Calculated properties

crystal, case, functional, remark, result
Mg adatom on a free-standing 1H-WSe2 monolayer with a nearest-neighbour Se divacancy in the top layer, adsorption site on approach from below, r2SCAN+rVV10, this method missed its lab check, "z − z_mid, with z_mid the mid-plane of the sheet -3.51 Å"
one Re atom on free-standing monolayer GaS with one S vacancy in the upper face, at its deepest site, r2SCAN+rVV10, -, "z − z_mid, with z_mid the mid-plane of the sheet 0.09 Å; atoms-in-molecules (AIM) charge on Re -0.47 e; Hirshfeld moment on Re 0.59 μB; total magnetisation 1 μB; closest Re–Ga distance 2.41 Å; closest Re–S distance 2.58 Å"
"Nb/1T-TiS2 monolayer with one upper-face S monovacancy (one Nb atom, no substrate)", at its most stable site, r2SCAN+rVV10, a lower state that displaces an atom of the sheet isn't counted; a site away from the opening is lower, "z − z_mid, with z_mid the mid-plane of the sheet 1.33 Å; atoms-in-molecules (AIM) charge on Nb 1.26 e; closest Nb–S distance 2.29 Å; closest Nb–Ti distance 2.74 Å"
Hf adatom on a free-standing 1H-WSe2 monolayer with a nearest-neighbour Se divacancy in the top layer, adsorption site on approach from below, r2SCAN+rVV10, this method missed its lab check, "z − z_mid, with z_mid the mid-plane of the sheet -2.41 Å"
single Ga atom on freestanding monolayer 1H-WSe2 with one W and three adjacent Se atoms removed from the upper face, transition-state structure for through-plane migration across the sheet, r2SCAN+rVV10, -, "z − z_mid, with z_mid the mid-plane of the sheet 1.70 Å; atoms-in-molecules (AIM) charge on Ga 0.31 e; Hirshfeld moment on Ga 0.25 μB; total magnetisation 1 μB; closest Ga–Se distance 2.70 Å; closest Ga–W distance 2.77 Å"
one Mn atom on free-standing monolayer InSe with one Se vacancy in the upper face, at the transition state for passing through, r2SCAN+rVV10, -, "z − z_mid, with z_mid the mid-plane of the sheet -0.45 Å; atoms-in-molecules (AIM) charge on Mn 0.75 e; Hirshfeld moment on Mn 4.28 μB; total magnetisation 5 μB; closest Mn–Se distance 2.62 Å"
"Re/1T-PtS2 monolayer with one upper-face S monovacancy (one Re atom, no substrate)", adsorbed from above, r2SCAN+rVV10, this method missed its lab check, "z − z_mid, with z_mid the mid-plane of the sheet 1.36 Å"
"one selenium atom on free-standing monolayer hexagonal BN with a 21.8° tilt boundary made of pentagons and heptagons, with N–N bonds", "from-below landing site, relaxed defect with distinguishable upper and lower sides", r2SCAN+rVV10, bonds of the sheet break open, guest height above the sheet's central plane -1.91 Å; partial charge on Se (Bader) 0.73 e; μ_Se (PAW sphere) 0.00 μB; distance from the guest Se to the nearest N atom in the sheet 1.83 Å; maximum atomic displacement in the sheet 1.14 Å; total magnetization 0.00 μB